DFT results

WS2 in P-6m2 | r2SCAN and r2SCAN+rVV10 | highest linear electro-optical (Pockels) coefficient: 0.17 pm/V | maximum n³r: 7.72 pm/V | highest n³r normalized by the relative permittivity in the field direction: 0.62 pm/V